DFT results

* barium nickel fluoride (Cmc2_1): r2SCAN+U (remark: without scattering by spins) lattice thermal conductivity along the a axis at 300 K from the Boltzmann transport equation with r2SCAN+U 1.95 W m-1 K-1, lattice contribution to the thermal conductivity along b at 300 K (Peierls–Boltzmann equation, r2SCAN with a Hubbard U correction) 1.16 W m-1 K-1, r²SCAN+U Boltzmann transport lattice thermal conductivity κ_lat along [001] at 300 K 1.60 W m-1 K-1, lattice thermal conductivity along the most conductive direction at 300 K (BTE, r2SCAN+U) 1.95 W m-1 K-1, average κ_L at 300 K without isotope scattering (r2SCAN+U, phonon BTE) 1.57 W m-1 K-1
* SmAsO4 (I41/a): DFT-HSE06 density ρ 6.53 g/cm^3, ΔE vs. competing phases 16 meV per atom
* Pd7Au5 (C2/m): r2SCAN+rVV10, with independent particles extinction coefficient k of the film at 365 nm 2.59, optical constant n of the film at a wavelength of 365 nm 1.74
* CdZn2O3 (Cc): Boltzmann equation in r2SCAN r2SCAN BTE coherent share of κ_lat at 300 K 2.11 %, ratio of largest to smallest principal lattice thermal conductivity at 300 K from the phonon Boltzmann equation at the r²SCAN level 1.19, minimum principal component of κ_ph(300 K) from the BTE at the r²SCAN level 9.23 W m-1 K-1, average phonon broadening relative to mode frequency at 300 K from the BTE with the r2SCAN functional 1.04 %, r2SCAN direction-averaged lattice thermal conductivity κ_L at 300 K 10.2 W m-1 K-1
* La10Si8O3 (P6/mmm): r2SCAN+rVV10 compression modulus 86 GPa
* CaZrV2O8 (I-4m2): Boltzmann equation in the hybrid HSE06 ratio of coherences' conductivity κ_C to total lattice thermal conductivity at 300 K (Boltzmann equation, HSE06) 11.62 %, HSE06 Boltzmann-transport lattice thermal conductivity anisotropy (highest/lowest direction) at 300 K 1.39, phonon thermal conductivity κ_ph in the direction where it is lowest, from the Boltzmann equation with HSE06 at 300 K 4.65 W m-1 K-1, mean relative phonon linewidth at 300 K (HSE06) 2.7 %, mean phonon thermal conductivity at 300 K from Boltzmann transport with the HSE06 hybrid functional 5.25 W m-1 K-1
* Ba(BF4)F(101) slab (Pmn2_1): DFT-r2SCAN specific surface energy 0.4 J/m²
* Mg2ZnN2 (I4/mmm): DFT-HSE06 enthalpy of formation -0.5 eV per atom
* TiTa4W3 (Pmmm), pair: Ti W: a learned potential, in random cells that it relaxed and DFT didn't E_ord (MLIP energies, cells relaxed with the MLIP and not DFT) -1 meV per atom
* TmPtGe2 (Immm): DFT-r2SCAN (remark: with spin-orbit coupling) ΔE vs. competing phases 41 meV per atom
* quartz-type boron arsenate (P3_121): a photodiode's simulation (drift-diffusion, with HSE06's gap and AMSET on r2SCAN's bands) (remark: for evenly absorbed light, since the calculation absorbs none) photodetector bandwidth 3.23 GHz, saturation photocurrent per unit area 970.9 A/cm²
* Hg2Tl7 (P-3m1): DFT-r2SCAN enthalpy of formation 0.0 eV per atom